DFT results

- Heusler FeCo2Ge (Fm-3m): LDA total magnetic moment per atom 1.20 μ_B/atom; vs measured: saturation moment per atom = 1.48 μB (Heusler)
- monoclinic Y4Te3S4 (C2/m, #12): PET-MAD-S 1.6 (machine-learned potential) GH 25.51 GPa, isotropic Young's modulus in the Voigt–Reuss–Hill (VRH) scheme 65.96 GPa, Poisson's ratio (Hill) 0.293, longitudinal wave velocity of the polycrystalline aggregate 4.309 km/s, transverse wave speed cT in a polycrystalline solid 2.332 km/s, θD from the mean sound velocity 255.5 K
- tetragonal La4Y4BiSb3 (I4mm, #107): r²SCAN theoretical energy gap 0.00 eV
- tetragonal MnCuFe2Pt2Ni6 (I4mm, #107): MACE-MPA-0 (machine-learned potential) mean atomic volume 12.4 Å³ per atom